Computed values

r2SCAN shifted to the HSE06 gap run on YCuSeS (P3m1) finished: zero-frequency electronic refractive index = 2.71, electronic dielectric constant = 7.35, refractive index at a wavelength of 589 nm = 3.01, birefringence in the long-wavelength limit = 0.026, birefringence Δn at 589 nm = 0.030, lowest photon energy with direct absorption coefficient α_dir ≥ 1 μm⁻¹ = 2.79 eV
r2SCAN with spin–orbit coupling run on trigonal InSiO₃ (P-31m, trigonal) finished: VB spin splitting = 0.00 meV, valence-band spin-splitting constant = 0.00 eV Å, CB spin splitting = 0.00 meV, conduction-band spin-splitting coefficient α = 0.00 eV Å
r2SCAN run on trigonal thallium calcium cadmium fluoride Tl₃CaCd₂F₉ (P-3m1, trigonal) finished: m_n* parallel to the (001) plane = 0.57 m0, m_e*[001] = 0.53 m0
r2SCAN run on tetragonal intermetallic Hf₄NiIr₃ (I4/mmm, tetragonal) finished: average volume per atom = 17 Å³ per atom
r2SCAN run on trigonal intermetallic Ti₂Ta₃Mo₄ (P-3m1, trigonal) finished: unscreened free-carrier plasma energy ħω_p = 5.18 eV, minimum Drude plasma frequency over polarization directions = 5.11 eV, ħω of the lowest plasmon = 10.98 eV, −Re(ε)/Im(ε) at a wavelength of 633 nm = 0.06, absorptance averaged over the solar spectrum in the opaque limit = 35 %, VLT (10 nm film) = 20 %
r2SCAN run on Pt9InSn2 (P4/mmm) finished: Pt–Sn nearest-neighbor distance = 2.82 angstrom, minimum Pt–Pt interatomic distance = 2.83 angstrom, Pt–In nearest-neighbor distance = 2.84 angstrom
r2SCAN run on tetragonal lanthanum iron germanide LaFeGe₃ (I4mm, tetragonal) finished: volume dependence of the magnetic moment, ∂ln m/∂ln V = 2.48, inverse volume compressibility = 85.6 GPa
r2SCAN run on orthorhombic intermetallic CaLaPdZn (Amm2, orthorhombic) finished: mean Ca Bader volume = 15.8 Å³, mean La Bader volume = 26.2 Å³, mean Pd Bader volume = 31.9 Å³, mean Zn Bader volume = 29.1 Å³
r2SCAN run on triclinic BaLaCdNbO₆ (P1, triclinic) finished: energy separation between the two highest valence bands = 0.11 eV
r2SCAN run on orthorhombic gallium vanadium oxide GaVO₄ (Pnc2, orthorhombic) finished: electron effective mass along a = 4.1 m0, effective electron mass in the b direction = 4.2 m0, m_e*[001] = 7.3 m0
r2SCAN run on KLaMo2O8 (P-3m1) finished: K 3p orbital occupancy per atom = 6.0, DOS-weighted average of E − E_VBM over occupied K 3p states = -10.74 eV, La 5d orbital occupancy per atom = 1.0, DOS-weighted average of E − E_VBM over occupied La 5d states = -2.25 eV, La 4f orbital occupancy per atom = 0.2, DOS-weighted average of E − E_VBM over occupied La 4f states = -1.28 eV
r2SCAN run on orthorhombic intermetallic Ba₄Ag₃Al (Pmm2, orthorhombic) finished: Ag–Al nearest-neighbor distance = 2.79 angstrom, minimum Ag–Ag interatomic distance = 2.92 angstrom, Ba–Ag nearest-neighbor distance = 3.38 angstrom, Ba–Al nearest-neighbor distance = 3.45 angstrom